Computed values

| formula | symmetry | theory | ωp [eV] | √⟨v_F²⟩ [×10⁵ m/s] | ρ0 × λ [×10⁻¹⁶ Ω m²] | minimum unscreened plasma frequency [eV] | highest plasma frequency ωp in any direction [eV] | electrical resistivity times electron mean free path (ρ·λ) for transport along the best axis [×10⁻¹⁶ Ω m²] |
|---|---|---|---|---|---|---|---|---|
| LaPPd | P6_3/mmc, hexagonal | DFT-r2SCAN | 1.46 | 3.14 | 90.1 | 0.99 | 1.65 | 81.7 |